Computed values

According to BEEF-vdW, In substituting for Si in PtNiSi (space group P4/nmm) (1 in 8) has a substitutional energy of 1.61 eV. According to PET-OMat-S+D3(BJ) (machine-learned potential), a two-dimensional crystal of trigonal Mg2VI6 (magnesium vanadium iodide) (space group #162) (1L nanosheet) has a cleaving energy of 0.23 J/m2.